CdCl<sub>2</sub> (No. 166), 2D slab, N = 4 layers / PBE+D3(BJ) / CBM depth below vacuum 4.36 eV
(11-20)-oriented LiYS<sub>2</sub> surface (No. 166), 7.7 Å slab / HSE06@PBE / CBM depth below vacuum 2.37 eV
MoSeTe (No. 164), 2D slab, 1-layer / revTPSS (remark: doubtful) / CBM depth below vacuum 4.24 eV
CdCl2-type CoCl2 (R-3m), sheet, 5 layers / HSE03 / CBM depth below vacuum 4.22 eV
(11-20)-oriented Tl<sub>2</sub>TiF<sub>6</sub> surface (No. 164), 5.9 Å slab / r2SCAN / CBM depth below vacuum 3.66 eV
TiO2-II (Pbcn), (010) surface, 11.0 Å film / HSE06 / CBM depth below vacuum 4.01 eV [measured: TiO2 (phase not stated): electron affinity = 3.9 eV]
BiSbSeS2, sheet / LDA / CBM depth below vacuum 5.52 eV
Cs2SiF6 (Fm-3m), (110) surface, 9.4 Å film / PBEsol / CBM depth below vacuum 1.35 eV
MgTe, (10-10)-cut slab, ~12 Å thick / PBE+D3+SOC / CBM depth below vacuum 3.22 eV
SrH<sub>2</sub>, (111)-cut slab, ~10 Å thick / WC / CBM depth below vacuum 2.51 eV
(10-10)-oriented PbSnS<sub>2</sub> surface (No. 166), 7.1 Å slab / LDA / CBM depth below vacuum 4.49 eV
(10-10)-oriented ZrSiC<sub>2</sub> surface (No. 186), 8.6 Å slab / HSE06@PBE / CBM depth below vacuum 2.67 eV
Ta2O5 (Cmmm), (010) surface, 19.5 Å film / PBEsol / CBM depth below vacuum 4.75 eV [measured: Ta2O5 (phase not stated): electron affinity = 3.3 eV]
Sn2GeSi (R3m), (11-20) surface, 6.4 Å film, hydrogen-capped / PBE+D3 / CBM depth below vacuum 3.35 eV
monoclinic ZrO2 (P21/c), (010) surface, 7.8 Å film / PBEsol / CBM depth below vacuum 1.55 eV [measured: ZrO2 (phase not stated): electron affinity = 2.4 eV]
(010)-oriented ordered GaAs<sub>0.8</sub>Sb<sub>0.2</sub> surface (No. 8), 8.2 Å slab / HSE06@PBE / CBM depth below vacuum 3.71 eV
ordered Hg<sub>0.5</sub>Cd<sub>0.5</sub>Se, (11-20)-cut slab, ~9 Å thick / HSE03 / CBM depth below vacuum 4.47 eV
InSe, sheet / revPBE / CBM depth below vacuum 3.99 eV
(110)-oriented chalcopyrite CdGeAs<sub>2</sub> surface, 8.6 Å slab / SCAN / CBM depth below vacuum 4.44 eV
(100)-oriented In<sub>2</sub>GaAs<sub>3</sub> surface (No. 119), 8.4 Å slab / HSE03 / CBM depth below vacuum 3.77 eV
(10-11)-oriented hexagonal La<sub>2</sub>O<sub>2</sub>S surface, 6.2 Å slab / PBE0@PBE / CBM depth below vacuum 0.73 eV
CdS, (110)-cut slab, about 10 Å thick, with selenium in place of the outermost sulfur / HSE06@PBE / CBM depth below vacuum 4.03 eV
2H-SnS<sub>2</sub>, 2D slab, 1-layer / PBE+D3(BJ) / CBM depth below vacuum 5.19 eV [measured: SnS2 (P-3m1): electron affinity = 4.16 eV (single crystal, 300 K, slight surface contamination, possible band bending, XPS and IPES)]
AlGa5As6 (Cm), (010) surface, 6.1 Å film / LDA / CBM depth below vacuum 4.88 eV